Computed values

Calculations on the (010) surface of Si2N2O (Cmc21) (11.0 Å film) with PW91 yield an ionization potential of 6.60 eV.